DFT results

At the LAK on r²SCAN geometries level, an O atom (neighbours Zn at 1.95 Å (which has 4 O), Zn at 2.02 Å (4 O), In at 2.10 Å (6 O), In at 2.19 Å (4 O); 3.03 Å from the defect) at interstitial H (charge -1; as H on metal; nearest metals Zn at 1.7 Å, In at 1.9 Å, Zn at 2.7 Å, Ga at 2.9 Å and Zn at 3.4 Å) in amorphous indium gallium zinc oxide with an atomic ratio of In:Ga:Zn = 1:1:2 (remark: such values missed their lab check; a learned potential made the glass; usually not the lowest form at this charge; includes a lasting rearrangement of the glass) shows an oxygen-17 quadrupolar coupling C_Q of 2.27 MHz and an asymmetry parameter of the nuclear quadrupole interaction of 0.54.